Q: What does DFT-r2SCAN give for LaAsO$_3$ [P2$_1$/c]?
A: The E above hull is 0.0 meV/atom, the cohesive energy of the solid is 5.73 eV per atom and the volumetric mass density is 5.74 g/cm^3.